Calculated properties

Compound, System, Theory, Remark, "r_min(Ti–F), charge state q = +4 [angstrom]", "r_min(Ti–F), charge state q = +3 [angstrom]"
fluorite CaF2, titanium at an interstitial site, HSE06, the guest may have taken a host atom's site, 1.88, 1.94